First-principles data

At the transition-state theory on r2SCAN+rVV10 level, a single gold atom on the (111) face of copper (remark: this method missed its lab check on barriers; only a scale, as the barrier is under 3 kT) shows a k_hop per path along the easiest direction (T = 25 °C) of 1e+11 s⁻¹, a k_hop per path along the easiest direction (T = 100 °C) of 1.6e+11 s⁻¹, a k_hop per path along the easiest direction (T = 250 °C) of 2.9e+11 s⁻¹ and a k_hop per path along the easiest direction (T = 400 °C) of 3.9e+11 s⁻¹.
According to transition-state theory on RPBE with PBEsol's prefactor, a single Co adatom on the Ru(0001) surface whose outermost layer is one-quarter Mn (remark: not checked against measurements; the added element's arrangement is assumed) has a k_hop per path along the easiest direction (T = 25 °C) of 110000 s⁻¹, a k_hop per path along the easiest direction (T = 100 °C) of 3.6e+06 s⁻¹, a k_hop per path along the easiest direction (T = 250 °C) of 2e+08 s⁻¹ and a k_hop per path along the easiest direction (T = 400 °C) of 1.8e+09 s⁻¹.